DFT results

[HSE06] Y5CuGa4 (P4/mmm), (110) surface, 4.9 Å film: work function φ = 3.2 eV
[rMS-RPBEl] BaIrNiCu (R3m), (11-20) surface, 8.4 Å film (remark: doubtful: it includes the strain energy of another functional's geometry): γ_surf = 1.3 J/m^2
[HISS] RhSn2 (I4/mcm), (101) slab, t_film = 6.4 Å (remark: doubtful: it includes the strain energy of another functional's geometry): γ_surf = 0.9 J/m^2
[v2-sregTM] Ti6O (Cmmm), (010) slab, t_film = 4.1 Å: computed energy gap = 0.0 eV
[r2SCAN] La6SeSO6 (R3): direction-averaged hole mass mh (harmonic mean) = 2.408 mₑ, excess enthalpy over a mechanical mixture of R-3 La3SO3 and R-3 La3SeO3 = 2.583 meV per atom
[BLYP] Ag9ZnIn2 (P4/mmm), neutral Ag interstitial, 24-atom cell, from the pure elements (remark: doubtful: it includes the strain energy of another functional's geometry): formation enthalpy = 4.4 eV
[HSE06] ScCoRhSn (Pmmm): bulk elastic modulus = 132 GPa
[HSE12] Pd2NiAu (P4/mmm), (110) surface, 3.9 Å film (remark: doubtful: the cells may be in different spin or electronic states, so their differences needn't come from the stated change): work function φ = 5.1 eV
[SevenNet-l3i5 (machine-learned potential)] ordered RbInSe0.5S1.5 (Pm): formation energy = -0.9 eV/atom
[LDA] ScZr3Sn2 (P-4m2), Si at the Sn position (Si_Sn), 1 out of 8 (remark: doubtful: it includes the strain energy of another functional's geometry): substitutional energy = -0.5 eV
[BEEF-vdW] potassium dititanate (C2/m), S at the O position (S_O) (next to 1 Ti), 1 out of 20 (remark: doubtful: it includes the strain energy of another functional's geometry): substitutional energy = 2.5 eV
[HSE06] Na4HF3 (Pm-3m), Ca at the Na position (Ca_Na) (next to 4 F and 2 H), 1 out of 16: computed width of the largest electronic gap close to EF = 6.283 eV, computed electronic gap between occupied and empty levels = 0.000 eV
[EAM (force field)] TiCu3Ag5 (Imm2): polycrystalline transverse sound velocity = 2.015 km/s, Debye temperature from elastic wave velocities = 269.4 K
[PET-MAD-S 1.6 (machine-learned potential)] MgYPd (P-62m): formation energy = -0.7 eV/atom
[HSE06] Ba3TiFe2O9 (P-3m1), neutral missing Fe atom (v_Fe), 30-atom supercell, referenced to the pure elements (remark: doubtful: it includes the strain energy of another functional's geometry): formation enthalpy = 8.4 eV
[PBEsol] BiAs3Se6 (P2_1/m), (010) slab, t_film = 5.7 Å: average nearest-neighbour interatomic distance = 2.447 Å, geometric slab thickness excluding atomic radii = 4.521 Å, shortest interatomic distance d_min = 2.268 Å
[HSE06] CaPd4Bi2 (P4_2/mnm), (100) slab, t_film = 12.0 Å: computed energy gap = 0.0 eV
[HSE06] BaIrIn4 (Pmma), Pb substituting for In (next to 2 Ir), 1 in 16: average DOS within approximately ±0.4 eV of the Fermi level = 0.234 states/eV per atom
[PBEsol+D3] ordered Mg0.5Zn0.5S0.25Te0.75 (Pm), I at the S position (I_S), 1 out of 4 (remark: doubtful: it includes the strain energy of another functional's geometry): substitutional energy = 1.8 eV
[r2SCAN] Au3Ag8, slab cut parallel to the (100) plane, ≈9-Å-thick layer, film plane {510} in the underlying cubic frame, outermost Ag exchanged for Pd: computed energy gap = 0.0 eV
[PBEsol] Fe3Ge (Fm-3m), Sb at the Ge position (Sb_Ge), 1 out of 8: average DOS within approximately ±0.4 eV of the Fermi level = 0.860 states/eV per atom, spin polarisation near the Fermi level = 0.52 %, net spin magnetisation per cell = 40.73 Bohr magnetons, largest single-site spin moment (m_max) = 2.602 Bohr magnetons
[LDA] silver indium selenide, slab cut parallel to the (11-20) plane, around 9 Å in thickness, indices relative to the ordered structure's axes, outermost Se exchanged for S: E_vac − E_VBM = 5.6 eV
[HSE03] La3Te4 (I-43d), neutral Ar interstitial (Ar_i), 28-atom host supercell: average DOS within approximately ±0.4 eV of the Fermi level = 0.528 states/eV per atom
[PBEsol] Ti6Co5Cu (Immm): lowest ω_opt(Γ) (< 0 if imaginary) = 60.15 1/cm
[SCAN+rVV10] ScSe2 (P-1), sheet, 1 layer: electron affinity = 4.4 eV
[SevenNet-l3i5 (machine-learned potential)] Y2In4O9 (Cm): bulk elastic modulus = 140 GPa
[PBEsol] Rb2ReCl6 (Fm-3m), (111) slab, t_film = 17.2 Å (remark: not the ground state): electron affinity = 4.3 eV
[r2SCAN] Ba3LaO4 (C2/m), (010) slab, t_film = 3.8 Å: γ_surf = 0.5 J/m^2
[HSE06] NbW2Mo4 (Fmmm), (110) slab, t_film = 3.9 Å: average DOS within approximately ±0.2 eV of the Fermi level = 0.638 states/eV per atom
[PBEsol] In8Si3GeO4 (C2) (remark: doubtful: the average over energy may be far from the value at the Fermi level itself, and can even change the other way): average DOS within approximately ±0.4 eV of the Fermi level = 0.141 states/eV per atom
[SCAN+rVV10] GaB2NAs2 (P3m1), neutral missing B atom (v_B) (next to 1 N), 54-atom supercell, referenced to the pure elements (remark: doubtful: it includes the strain energy of another functional's geometry): formation enthalpy = 2.4 eV
[optPBE-vdW] rhombohedral perovskite LaCuO3, Hf at the La position (Hf_La), 1 out of 8: average DOS within approximately ±0.4 eV of the Fermi level = 0.298 states/eV per atom